First-principles data

Q: What does PET-OMAD-S (machine-learned potential) give for Al2 O1 Y6 (#225) (remark: without LO-TO splitting)?
A: The maximum zone-center phonon frequency (no LO-TO splitting) is 376 cm^-1.